Within PW91, the (10-11) surface of AgAl (R-3m) (7.7 Å film) is found to have a γ$_{surf}$ of 0.89 J/m².

Neutral antisite Sb on the Se sublattice (3-fold site) in Sb$_{2}$Se$_{2}$Te (R3m, No. 160) (35-atom host supercell, chemical potentials taken from the elemental phases) was studied in PBE+D3(BJ), where its defect formation energy equals 0.98 eV.

NiPtGeSi (P4mm, No. 99) was studied in PBE, where its N(E) within ~0.2 eV of E$_{F}$ equals 0.264 states/eV per atom, its average band velocity magnitude at E$_{F}$ equals 6.103 10⁵ m/s, its Hill shear modulus equals 50.12 GPa, its aggregate Young's modulus Y (VRH) equals 135.1 GPa, its c$_{11}$ equals 172.8 GPa and its c$_{12}$ equals 143.5 GPa.

AlZn$_{2}$Mn$_{3}$ (1 1 0) (P4/mmm, No. 123) (thickness t = 5.8 Å) was studied in AM05, where its N(E) within ~0.2 eV of E$_{F}$ equals 0.777 states/eV per atom, its spin polarization near E$_{F}$ equals -34.77 % and its maximum local spin moment equals 3.683 μ_B.

A N dopant on a B site in AlB2-type HfB$_{2}$ ((0001)-oriented, in-plane biaxial strain of +1.6%, 1 of 16 sites doped) was studied in PBEsol, where its substitution energy equals 3.32 eV.

Si substituting for Al (site 1 of 3) in InAl3O6 (R3) (1 in 12) was studied in PBE, where its computed largest energy gap near the Fermi level equals 3.380 eV and its computed energy gap between occupied and unoccupied states equals 0.000 eV.

Ba substituting for Y in Y2Si2O7 (P21/m) (1 in 8) was studied in r2SCAN, where its ⟨d$_{NN}$⟩ (dopant site, 7-fold coordination) equals 2.749 Å and its lattice volume change on a per-atom basis equals 2.835 %.

face-centered cubic Al was studied in rSCAN, where its N(E) within ~0.4 eV of E$_{F}$ equals 0.376 states/eV per atom.

ordered Cs$_{0.5}$Rb$_{0.5}$Br (P4/mmm, No. 123) was studied in LDA, where its volume equals 33.6 Å³/atom.

A neutral Zn vacancy in ordered Mg$_{0.5}$Zn$_{0.5}$O (P$\bar{4}$m2, No. 115) (32-atom host supercell, chemical potentials taken from the elemental phases) was studied in SevenNet-l3i5+D3(BJ) (machine-learned potential), where its defect formation energy equals 5.86 eV.

NbTi$_{2}$N$_{3}$ (1 1 0) (I4/mmm, No. 139) (thickness t = 4.3 Å) was studied in PBEsol, where its N(E) within ~0.2 eV of E$_{F}$ equals 0.647 states/eV per atom.

AlRe$_{2}$Y$_{2}$Sb (0 1 0) (Amm2, No. 38) (thickness t = 8.4 Å) was studied in PBEsol, where its γ$_{surf}$ equals 1.76 J/m².

InNi$_{2}$Sb (1 0 0) (Pmn2$_{1}$, No. 31) (thickness t = 7.6 Å) was studied in PET-OMat-S (machine-learned potential), where its γ$_{surf}$ equals 1.03 J/m².

Within PBE, MgCd3O4 (Pm-3m) is found to have a N(E) within ~0.4 eV of E$_{F}$ of 0.026 states/eV per atom.

Within PBEsol, a (11-20)-oriented surface of indium gallium aluminum arsenide (In<sub>3</sub>GaAlAs<sub>5</sub>) (R3m) (thickness t = 4.2 Å) is found to have a computed electronic band gap of 1.57 eV.

Within PBE, fluorite-type CoSi$_{2}$ (Fm$\bar{3}$m, No. 225) is found to have a N(E) within ~0.2 eV of E$_{F}$ of 0.342 states/eV per atom and an average band velocity magnitude at E$_{F}$ of 7.451 10⁵ m/s.

Within LDA, an ultrathin sheet of 3R-MoSSe (R3m, No. 160) (4-layer) (remark: doubtful: the gap is so narrow that the bands may be crossed or inverted) is found to have a computed direct band gap of 0.344 eV.

Within BLYP, a neutral F interstitial in CrF3 (R-3c) (32-atom cell) is found to have a cell spin magnetic moment of 23 μ_B and a maximum local spin moment of 2.740 μ_B.

A neutral F interstitial in AlGaB4N6 (Pm) (24-atom cell) was studied in r2SCAN, where its maximum host-atom displacement equals 0.154 Å.

Within HSE06+D3(BJ), ordered In$_{0.5}$Ga$_{0.5}$Sb (1 0 0) (Pmn2$_{1}$, No. 31) (thickness t = 4.4 Å) is found to have an E$_{vac}$ − E$_{VBM}$ of 5.43 eV.

A neutral Re vacancy in ReNCl$_{4}$ (I4, No. 79) (24-site supercell) was studied in HSE06, where its computed energy gap between occupied and unoccupied states equals 0.956 eV, its cell spin magnetic moment equals 1 μ_B and its maximum local spin moment equals 0.688 μ_B.

An ultrathin sheet of HfS$_{2}$ (P6$_{3}$mc, No. 186) (4-layer) was studied in HSE06 (remark: doubtful), where its electron affinity equals 4.94 eV.

Within HSE06@PBE, ZrO$_{2}$ (1 0 0) (P4$_{2}$/nmc, No. 137) (thickness t = 3.6 Å) is found to have an electron affinity of 1.89 eV. In experiments on ZrO2 (phase not stated), the electron affinity is 2.5 eV.

Within PBE+U, VInLiNa$_{3}$O$_{6}$ (P1, No. 1) is found to have a volume of 15.3 Å³/atom.